With r²SCAN, we obtain for Sc3RhZn8 (Cm) a N(E) within ~0.4 eV of E_F of 0.470 states/eV per atom.

Calculations on a slab cut parallel to the (001) plane of RbNaMgO2 (slab thickness of about 9 Å, indexed in the ordered cell, Rb atoms nearest the surface replaced with Tl) with GGA-PBEsol yield an average nearest-neighbour interatomic distance of 2.133 Å, a vertical distance between the top and bottom atoms of 8.479 Å and a substituent–host nearest-neighbor distance in the film of 2.257 Å.

Calculations on GeSSe (Pccm) with LDA yield an atomic volume of 24.7 Å³ per atom.

With r²SCAN, we obtain for a Na-for-Hf substitution (8-fold site) in Hf5Si3 (P-31m) (substitution level 1/30) an a of 7.859 Å, a unit cell dimension c of 5.491 Å, an average distance from the dopant site to its 8 nearest neighbors of 2.790 Å and a ΔV_atom/V_atom of 0.140 %.